Calculated properties

r²SCAN+rVV10 predicts that AsBa$_3$Bi [P2$_1$/c, No. 14] has a nearest neighbours (Ba–As) of 3.19 Å and a nearest neighbours (Ba–Bi) of 3.53 Å.
DFT-r2SCAN predicts that Ba$_2$NiPd$_3$Sn$_4$ [P$\bar{4}$m2, No. 115] has a nearest neighbours (Ni–Sn) of 2.64 Å, a nearest neighbours (Pd–Sn) of 2.64 Å and a nearest neighbours (Ba–Ni) of 3.54 Å.
DFT-r2SCAN gives CuPd$_2$Rh [R3m, No. 160] a nearest neighbours (Pd–Cu) of 2.62 Å and a nearest neighbours (Rh–Rh) of 2.72 Å.
DFT-r2SCAN gives Np$_2$P$_2$U$_3$ [C2/m, No. 12] a nearest neighbours (Np–Np) of 2.42 Å, a nearest neighbours (U–Np) of 2.53 Å and a nearest neighbours (U–P) of 2.77 Å.
DFT-r2SCAN predicts that HoNi4As2 [P42/mnm] has a nearest neighbours (Ni–As) of 2.37 Å and a nearest neighbours (Ho–As) of 2.86 Å.
DFT-r2SCAN gives MgO$_4$SrZn$_2$ [I$\bar{4}$2m, No. 121] a nearest neighbours (Mg–O) of 1.96 Å, a nearest neighbours (Zn–O) of 2.01 Å and a nearest neighbours (Sr–O) of 2.44 Å.
DFT-r2SCAN predicts that AgCoZn$_2$ [P4/mmm, No. 123] has a nearest neighbours (Co–Zn) of 2.49 Å and a nearest neighbours (Ag–Zn) of 2.75 Å.
DFT-r2SCAN gives Cr$_6$Ta$_7$ [R$\bar{3}$m, No. 166] a nearest neighbours (Cr–Cr) of 2.42 Å, a nearest neighbours (Ta–Cr) of 2.59 Å and a nearest neighbours (Ta–Ta) of 2.62 Å.
DFT-r2SCAN predicts that CoGa$_4$La [Pmma, No. 51] has a nearest neighbours (Co–Ga) of 2.28 Å and a nearest neighbours (La–Co) of 3.04 Å.
DFT-r2SCAN predicts that FeNiSn$_2$Ta$_2$ [I$\bar{4}$2d, No. 122] has a nearest neighbours (Ta–Fe) of 2.54 Å and a nearest neighbours (Ni–Sn) of 2.56 Å.
DFT-r2SCAN predicts that Pd3Cu2In2 [C2/m] has a nearest neighbours (Cu–Cu) of 2.43 Å, a nearest neighbours (Cu–In) of 2.65 Å and a nearest neighbours (Pd–Cu) of 2.69 Å.
DFT-r2SCAN predicts that Sr3Ag3Al [C2/m] has a nearest neighbours (Ag–Al) of 2.65 Å, a nearest neighbours (Ag–Ag) of 2.86 Å and a nearest neighbours (Sr–Ag) of 3.29 Å.